{"formula": "Ba2SrUAs4", "sg": "P2/m", "xc": "r2SCAN+rVV10", "d_NN(U–As) [angstrom]": 2.74, "d_NN(Sr–As) [angstrom]": 3.11, "d_NN(Ba–As) [angstrom]": 3.22}
{"formula": "LaMoO5", "sg": "P21/c", "xc": "DFT (r2SCAN)", "hole mass 19° off the ab-plane normal [m_0]": 8.2}
{"formula": "BaNbP2O8", "sg": "#12", "xc": "DFT (r2SCAN)", "computed V(∂E_g^dir/∂V) [eV]": 1.04, "fractional change in magnetic moment per fractional change in volume": 0.13, "hydrostatic bulk modulus [GPa]": 55.0}
{"formula": "Mn2AgRb3Cl9", "sg": "#164", "xc": "hybrid DFT (HSE06)", "computed energy gap for one spin direction [eV]": 5.22}
{"formula": "Ba3Sc2UO9", "sg": "P-3m1", "xc": "DFT (r2SCAN)", "ΔE(VB1–VB2) [eV]": 0.03}
{"formula": "Ga3CuNd", "sg": "#107", "xc": "DFT (r2SCAN)", "Nd 5d orbital occupancy per atom": 2.3, "Nd 5d-band center vs. E_F (occupied states) [eV]": -2.39, "Cu 3d orbital occupancy per atom": 9.7, "Cu 3d-band center vs. E_F (occupied states) [eV]": -3.66, "Ga 4s orbital occupancy per atom": 1.1, "Ga 4s-band center vs. E_F (occupied states) [eV]": -6.61}
{"formula": "Al10Mn2Ce", "sg": "#63", "xc": "DFT (r2SCAN)", "Ce 5d orbital occupancy per atom": 2.6, "Ce 5d-band center vs. E_F (occupied states) [eV]": -2.68, "Ce 4f orbital occupancy per atom": 1.1, "Ce 4f-band center vs. E_F (occupied states) [eV]": -0.44, "Mn 3d orbital occupancy per atom": 6.0, "Mn 3d-band center vs. E_F (occupied states) [eV]": -2.15}
{"formula": "Ca3ScAg4", "sg": "P4/mmm", "xc": "DFT (r2SCAN)", "density of states at the Fermi energy [per eV per atom]": 0.85}
{"formula": "BaAuTe2", "sg": "I-42d", "xc": "r2SCAN+rVV10", "density of states at the Fermi energy [per eV per atom]": 0.23}
{"formula": "GaIr2Sc", "sg": "#225", "xc": "DFT (r2SCAN)", "d_NN(Ir–Ga) [angstrom]": 2.69, "d_NN(Sc–Ir) [angstrom]": 2.69}
{"formula": "GaInSeS", "sg": "#164", "xc": "hybrid DFT (HSE06)", "computed minimum direct energy gap [eV]": 1.70, "computed E_g^SOC [eV]": 1.70}
{"formula": "Bi2SrBa3S", "sg": "#71", "xc": "r2SCAN+rVV10", "c-axis hole effective mass [m_0]": 0.43, "hole effective mass along the a axis [m_0]": 0.57, "hole effective mass along [010] [m_0]": 1.3}